PW91 run on SnCu3, (0001) slab, about 9 Å thick, with Ga for the outermost Sn finished: work function = 4.7 eV
DFT (PBEsol) run on orthorhombic ordered Hf0.5Ti0.5Si2 (1 1 0) surface (space group #22), 8.5 Å film finished: work function = 4.2 eV